hybrid DFT (HSE06) run on monoclinic Al3Co2Ni (space group C2/m) finished: elastic Debye temperature = 588.4 K
DFT (PBEsol) run on rhombohedral AsIn7P6 (space group R3m) finished: elastic Debye temperature = 284.7 K